| compound | system | method | shortest bond from adsorbate N to surface Pd [Å] |
|---|---|---|---|
| N2H4 adsorbate on the clean (111) surface of palladium | coverage 0.95 per nm², intact | rev-vdW-DF2 | 2.11 |